Crystal & Symmetry & Functional & Remark & Maximum spin magnetic moment on a single atom [μ_B] & expt. \\
\hline
nickel oxide & Fm-3m, no. 225 & r2SCAN & not the ground state & 1.706 & ordered moment 2 μB (rock salt, for Ni) \\